Calculated properties

Au2 Ge4 Y3 (space group C2/m), (001)-oriented surface, slab thickness = 16.0 Å; DFT-r2SCAN; surface energy: 0.99 J/m2
H1 K1 Sn1 (space group Ama2); DFT-HSE06; volume: 28.2 Å³/atom